solid Gd(C13H28N3)(C5H5)2 (C13H28N3 has SMILES CC(C)N=C([N-]C(C)C)N(C(C)C)C(C)C), molecular crystal, space group P21/c, 4 formula units per primitive cell, hypothetical packing copied from the Y analogue | PBE0-D4//rev-vdW-DF2 (remark: the same calculation in rev-vdW-DF2 missed its lab check on differences between like compounds) | static sublimation energy without vibrational contributions 118.9 kJ mol⁻¹ | subl. enthalpy (298 K, ΔE_static − 2RT approximation) 113.9 kJ mol⁻¹ | D4 dispersion contribution to the static sublimation energy 134.5 kJ mol⁻¹
RuSi (ruthenium monosilicide) (Pm3̄m), vacancy-mediated migration of Re, on Si's site, paired with a vacancy of Si, rich limits set by the pure elements or spontaneous vacancies, ignoring other compounds | PBEsol on r2SCAN geometries (remark: the same calculation in r2SCAN missed its lab check; may not be converged with the cell's size; diffusion in real samples may be far faster) | diffusion activation energy at the equilibrium vacancy concentration under Ru-rich conditions 1.93 eV | diffusion activation energy at the equilibrium vacancy concentration under Si-rich conditions 2.85 eV
AlN (aluminum nitride), Pt atom occupying an Al lattice site, charge 0, spin 3/2, about C3v symmetry | DD-PBE0 on HSE06 geometries | net spin magnetization summed over all Al sites 0.15 electrons | net spin magnetization summed over all N sites 1.33 electrons | net spin magnetization summed over all Pt sites 1.52 electrons
non-crystalline In–Ga–Zn oxide with [In]:[Ga]:[Zn] = 5:1:3, O atom (bonded to 1 In, 1 Ga and 1 Zn; 2.69 Å from the defect) at an O vacancy (charge +2; the missing O was bonded to 1 In, 1 Ga and 1 Zn; nearest metals Ga at 1.8 Å, Zn at 2.1 Å, In at 2.4 Å, Zn at 3.3 Å and In at 3.4 Å) | r2SCAN (remark: such values missed their lab check; a learned potential made the glass; the sign means little, as η is near 1) | ¹⁷O C_Q -2.74 MHz | quadrupole asymmetry parameter η 0.90
GaAl3P4 (P-43m), Sb on Ga's site, an ordered alloy | HSE06 | shortest Sb–P separation, defect charge +2 2.48 Å | Sb off-site displacement, q = +2 0.00 Å | shortest Sb–P separation, defect charge 0 2.63 Å | Sb off-site displacement, q = 0 0.03 Å
isolated Ta atom adsorbed at the B-type ledge of Pt(111) (triangular microfacet geometry) | transition-state theory on RPBE with PBEsol's prefactor (remark: the same calculation in r2SCAN+rVV10 missed its lab check on barriers; the adatom is metastable, as it's lower once it enters or rearranges the surface) | hopping rate per path along the step edge, at its foot, at 25 °C 43000 s⁻¹ | hopping rate per path along the step edge, at its foot, at 100 °C 1.5e+06 s⁻¹ | hopping rate per path along the step edge, at its foot, at 250 °C 8.7e+07 s⁻¹ | hopping rate per path along the step edge, at its foot, at 400 °C 8.3e+08 s⁻¹
antipolar o-HfO₂ (Pbca) with 6.25% of cation sites occupied by Y and 6.25% by V, stress-free, one quasi-random Hf28Y2V2O64 cell | r2SCAN+rVV10 | CN_eff(O) 3.3 | mean O bond length 2.113 Å
bare m-HfO₂(001) surface, surface Hf atom (bonded to 5 O, and to F of the adsorbate; 0.9 Å below the adsorbate-free surface's top heavy atom) beside intact adsorbed CHF3, coverage 0.95 per nm² | HSE06 ΔSCF on r2SCAN+rVV10 geometries (remark: its lab check passed, but had no case like this; the surface is metastable, as it has a lower form; its calibration, in a metal, may not carry over; a bond of the surface opens; less sure for a transition metal in a compound) | Hf 4f7/2 BE (vs. E_vac of the adsorbate-free surface, one-point calibration to experiment) 22.01 eV